Calculated properties

DFT (r2SCAN) gives Hf3Zr3RhBi2 in P-62m an absolute value of eQV_zz/h at the zirconium nucleus of 28.0 MHz, a frequency of the uppermost Zr NQR line of 7.78 MHz, a rhodium electric field gradient (Vzz) of 18.1 ×10²¹ V/m², an EFG asymmetry parameter η at the Rh site of 0.00, a bismuth electric field gradient (Vzz) of -2.49 ×10²¹ V/m² and an EFG asymmetry parameter η at the Bi site of 0.00. DFT (r2SCAN) predicts that Zr3Ru2RhGa3 in P-62m has an absolute value of eQV_zz/h at the gallium nucleus of 15.8 MHz and a frequency of the uppermost Ga NQR line of 7.90 MHz. DFT (r2SCAN) gives As2CaNi4 in No. 136 an absolute value of eQV_zz/h at the nickel nucleus of 6.44 MHz, a frequency of the uppermost Ni NQR line of 3.44 MHz, an arsenic electric field gradient (Vzz) of 5.12 ×10²¹ V/m², an EFG asymmetry parameter η at the As site of 0.44, an absolute value of eQV_zz/h at the arsenic nucleus of 38.5 MHz and a frequency of the uppermost As NQR line of 19.9 MHz. DFT (r2SCAN) predicts that F6KRb2Sc in No. 87 has an absolute value of eQV_zz/h at the potassium nucleus of 0.207 MHz, a frequency of the uppermost K NQR line of 0.104 MHz, a scandium electric field gradient (Vzz) of 0.32 ×10²¹ V/m², an EFG asymmetry parameter η at the Sc site of 0.00, an absolute value of eQV_zz/h at the scandium nucleus of 1.70 MHz and a frequency of the uppermost Sc NQR line of 0.364 MHz. DFT (r2SCAN) predicts that Al2Au6Cu in No. 69 has an absolute value of eQV_zz/h at the aluminum nucleus of 1.50 MHz and a frequency of the uppermost Al NQR line of 0.399 MHz. r2SCAN+rVV10 predicts that IMgSbSr in No. 166 has an absolute value of eQV_zz/h at the magnesium nucleus of 0.136 MHz, a frequency of the uppermost Mg NQR line of 0.041 MHz, an antimony electric field gradient (Vzz) of -0.61 ×10²¹ V/m², an EFG asymmetry parameter η at the Sb site of 0.00, an absolute value of eQV_zz/h at the antimony nucleus of 8.02 MHz and a frequency of the uppermost Sb NQR line of 2.41 MHz. DFT (r2SCAN) predicts that BiBrMnS2 in No. 12 has an absolute value of eQV_zz/h at the bromine nucleus of 85.2 MHz and a frequency of the uppermost Br NQR line of 42.8 MHz. r2SCAN+rVV10 predicts that C16H13BrO2S in No. 2 has an absolute value of eQV_zz/h at the bromine nucleus of 553 MHz and a frequency of the uppermost Br NQR line of 277 MHz. DFT (r2SCAN) predicts that BaIn2PdSi in No. 107 has an absolute value of eQV_zz/h at the palladium nucleus of 68.6 MHz, a frequency of the uppermost Pd NQR line of 20.6 MHz, an indium electric field gradient (Vzz) of 8.95 ×10²¹ V/m², an EFG asymmetry parameter η at the In site of 0.54, an absolute value of eQV_zz/h at the indium nucleus of 167 MHz and a frequency of the uppermost In NQR line of 27.2 MHz. r2SCAN+U gives NiO7P2Zn in No. 2 an absolute value of eQV_zz/h at the nickel nucleus of 30.4 MHz and a frequency of the uppermost Ni NQR line of 15.2 MHz. r2SCAN+U gives BaCdCu2F8 in No. 97 an absolute value of eQV_zz/h at the copper nucleus of 81.3 MHz, a frequency of the uppermost Cu NQR line of 40.7 MHz, a cadmium electric field gradient (Vzz) of 1.19 ×10²¹ V/m², an EFG asymmetry parameter η at the Cd site of 0.00, a fluorine electric field gradient (Vzz) of 9.27 ×10²¹ V/m² and an EFG asymmetry parameter η at the F site of 0.45. r2SCAN+rVV10 gives Br2HU in No. 194 an absolute value of eQV_zz/h at the bromine nucleus of 22.4 MHz and a frequency of the uppermost Br NQR line of 11.2 MHz. DFT (r2SCAN) gives ordered Sr0.5Ca0.5Pd in No. 38 an absolute value of eQV_zz/h at the calcium nucleus of 1.10 MHz and a frequency of the uppermost Ca NQR line of 0.236 MHz. DFT (r2SCAN) predicts that Ba2F2Se3V in No. 62 has an absolute value of eQV_zz/h at the vanadium nucleus of 2.32 MHz, a frequency of the uppermost V NQR line of 0.468 MHz, a fluorine electric field gradient (Vzz) of 0.42 ×10²¹ V/m² and an EFG asymmetry parameter η at the F site of 0.85. DFT (r2SCAN) gives BCo2RuSc in No. 123 an absolute value of eQV_zz/h at the cobalt nucleus of 51.4 MHz, a frequency of the uppermost Co NQR line of 10.8 MHz, a ruthenium electric field gradient (Vzz) of -10.3 ×10²¹ V/m², an EFG asymmetry parameter η at the Ru site of 0.00, an absolute value of eQV_zz/h at the ruthenium nucleus of 114 MHz and a frequency of the uppermost Ru NQR line of 34.3 MHz. DFT (r2SCAN) gives Ag6AlMg2 in No. 136 an absolute value of eQV_zz/h at the aluminum nucleus of 3.68 MHz and a frequency of the uppermost Al NQR line of 1.09 MHz.